Within r²SCAN, Na$_{3}$Li$_{3}$As$_{2}$ (Cmce) is found to have a net magnetic moment μ of 0.00 μB/atom.

TiSnO$_{4}$ (Pnc2) was studied in r²SCAN, where its average volume per atom equals 11.1 Å³ per atom.

Mg$_{9}$Si$_{5}$ (11$\bar{2}$0) (P6$_{3}$/m) was studied in r²SCAN, where its work function φ equals 2.71 eV.

Within r²SCAN, cobalt dioxide (Pnma) is found to have a crystallographic density D$_{x}$ of 5.52 g/cm³, a formation energy with respect to competing phases of 17 meV atom⁻¹, a cohesive energy E$_{c}$ of 4.57 eV atom⁻¹ and a total DOS at the Fermi energy of 0.07 per eV per atom.

InV$_{7}$O$_{18}$ (P1) was studied in r2SCAN+U (remark: the magnetic order is undecided), where its net magnetic moment μ equals 0.08 μB/atom.

Within HSE, Hg$_{4}$As$_{3}$P$_{5}$ (P1) is found to have a computed E$_{g}$^dir of 0.96 eV.

wurtzite gallium arsenide was studied in DD-r2SCANH with spin-orbit coupling, where its computed electronic band gap equals 1.28 eV. In experiments on GaAs (cubic, F-43m), the band gap is 1.35 eV.

copper titanate (Ibca) was studied in r2SCAN+U, where its shear modulus of elasticity equals 76 GPa and its elastic modulus equals 201 GPa.

Within r2SCAN+rVV10, Ta$_{2}$W$_{3}$Si$_{10}$ (110) (I4/mmm) is found to have a work function φ of 4.26 eV.

Within r²SCAN, CuBe$_{7}$Al (I4$_{1}$md) is found to have an average volume per atom of 9.1 Å³ per atom.

Within r²SCAN, NaCuB$_{3}$Se (001) (I4/mmm) is found to have a surface energy per unit area of 0.39 J/m2.

Within HSE, SrFe4O7 (P312) is found to have a computed electronic band gap of 3.20 eV.

Within r²SCAN, Ra$_{3}$Ba$_{3}$IrAu (R3) is found to have an average volume per atom of 55.1 Å³ per atom.

Within r²SCAN, BaAc$_{2}$O$_{4}$ (I$\bar{4}$2d) is found to have a crystallographic density D$_{x}$ of 8.84 g/cm³ and a cohesive energy E$_{c}$ of 6.20 eV atom⁻¹.

Within r²SCAN, the (301) surface of Gd2Ta2O5N2 (I4122) is found to have a surface energy per unit area of 1.45 J/m2.

NH$_{4}$In$_{4}$IBr$_{4}$ (P$\bar{4}$) was studied in r2SCAN+rVV10, where its crystallographic density D$_{x}$ equals 4.77 g/cm³ and its cohesive energy E$_{c}$ equals 2.91 eV atom⁻¹.